Computed values

When electrons as charge carriers in SrCa$_2$F$_6$ in I4/mmm is calculated with r2SCAN + spin-orbit coupling, the absolute Seebeck coefficient S(T = 900 K) at doping level N = 1e+18 cm⁻³ is -570 μV K⁻¹, the absolute Seebeck coefficient S(T = 900 K) at doping level N = 1e+19 cm⁻³ is -372 μV K⁻¹, the absolute Seebeck coefficient S(T = 900 K) at doping level N = 1e+20 cm⁻³ is -185 μV K⁻¹ and the absolute Seebeck coefficient S(T = 900 K) at doping level N = 1e+21 cm⁻³ is -52 μV K⁻¹.

When electrons as charge carriers in cristobalite-like germanium diselenide in I-42d is calculated with r2SCAN + spin-orbit coupling, the absolute Seebeck coefficient S(T = 900 K) at doping level N = 1e+18 cm⁻³ is -663 μV K⁻¹, the absolute Seebeck coefficient S(T = 900 K) at doping level N = 1e+19 cm⁻³ is -465 μV K⁻¹, the absolute Seebeck coefficient S(T = 900 K) at doping level N = 1e+20 cm⁻³ is -273 μV K⁻¹ and the absolute Seebeck coefficient S(T = 900 K) at doping level N = 1e+21 cm⁻³ is -128 μV K⁻¹.

We ran HSE06 + spin-orbit coupling on valence-band holes in layered double perovskite Cs$_4$CdSb$_2$Cl$_{12}$ and found that its absolute Seebeck coefficient S(T = 900 K) at doping level N = 1e+18 cm⁻³ is 720 μV K⁻¹, its absolute Seebeck coefficient S(T = 900 K) at doping level N = 1e+19 cm⁻³ is 522 μV K⁻¹, its absolute Seebeck coefficient S(T = 900 K) at doping level N = 1e+20 cm⁻³ is 323 μV K⁻¹ and its absolute Seebeck coefficient S(T = 900 K) at doping level N = 1e+21 cm⁻³ is 122 μV K⁻¹.

When electrons as charge carriers in CsHSi$_2$O$_5$ in Pnma is calculated with HSE06 + spin-orbit coupling, the absolute Seebeck coefficient S(T = 900 K) at doping level N = 1e+18 cm⁻³ is -547 μV K⁻¹, the absolute Seebeck coefficient S(T = 900 K) at doping level N = 1e+19 cm⁻³ is -351 μV K⁻¹ and the absolute Seebeck coefficient S(T = 900 K) at doping level N = 1e+20 cm⁻³ is -167 μV K⁻¹.

When electrons as charge carriers in WMoSe$_4$ in Cmm2 is calculated with HSE06 + spin-orbit coupling, the absolute Seebeck coefficient S(T = 900 K) at doping level N = 1e+18 cm⁻³ is -732 μV K⁻¹, the absolute Seebeck coefficient S(T = 900 K) at doping level N = 1e+19 cm⁻³ is -534 μV K⁻¹, the absolute Seebeck coefficient S(T = 900 K) at doping level N = 1e+20 cm⁻³ is -340 μV K⁻¹ and the absolute Seebeck coefficient S(T = 900 K) at doping level N = 1e+21 cm⁻³ is -166 μV K⁻¹.

When valence-band holes in BaP$_3$ in P2$_1$/c is calculated with r2SCAN + spin-orbit coupling, the absolute Seebeck coefficient S(T = 900 K) at doping level N = 1e+18 cm⁻³ is 758 μV K⁻¹, the absolute Seebeck coefficient S(T = 900 K) at doping level N = 1e+19 cm⁻³ is 562 μV K⁻¹, the absolute Seebeck coefficient S(T = 900 K) at doping level N = 1e+20 cm⁻³ is 364 μV K⁻¹ and the absolute Seebeck coefficient S(T = 900 K) at doping level N = 1e+21 cm⁻³ is 165 μV K⁻¹.

When electrons as charge carriers in SrTaF$_7$ in P2$_1$/m is calculated with HSE06 + spin-orbit coupling (remark: The electrons are so heavy that they may hop rather than move in bands, which the calculation assumes), the absolute Seebeck coefficient S(T = 900 K) at doping level N = 1e+18 cm⁻³ is -859 μV K⁻¹, the absolute Seebeck coefficient S(T = 900 K) at doping level N = 1e+19 cm⁻³ is -661 μV K⁻¹, the absolute Seebeck coefficient S(T = 900 K) at doping level N = 1e+20 cm⁻³ is -462 μV K⁻¹ and the absolute Seebeck coefficient S(T = 900 K) at doping level N = 1e+21 cm⁻³ is -262 μV K⁻¹.

We ran HSE06 + spin-orbit coupling on holes in NaAl(CO3)(OH)2 in Imma (remark: The holes are so heavy that they may hop rather than move in bands, which the calculation assumes) and found that its absolute Seebeck coefficient S(T = 900 K) at doping level N = 1e+18 cm⁻³ is 832 μV K⁻¹, its absolute Seebeck coefficient S(T = 900 K) at doping level N = 1e+19 cm⁻³ is 634 μV K⁻¹, its absolute Seebeck coefficient S(T = 900 K) at doping level N = 1e+20 cm⁻³ is 436 μV K⁻¹ and its absolute Seebeck coefficient S(T = 900 K) at doping level N = 1e+21 cm⁻³ is 235 μV K⁻¹.